{"formula": "rhombohedral LiCoO2(10-14)/tetragonal Ba2ZrO4(110) interface", "xc": "r2SCAN+rVV10 with HSE06 band edges", "valence band offset ΔE_v (positive if lower in Ba2ZrO4) [eV]": 0.36, "conduction band offset ΔE_c (positive if lower in Ba2ZrO4) [eV]": 0.00}
{"formula": "hydrogen at an interfacial interstitial position in the NiGe(010)/Ge(001) contact", "case": "1.55×10¹⁴ per cm²", "xc": "HSE", "remark": "another sort of site lies lower; a coarse k-mesh; an idealized interface; the same calculation in r2SCAN failed its lab check", "dopant-induced shift of the electron Schottky barrier [eV]": -0.05}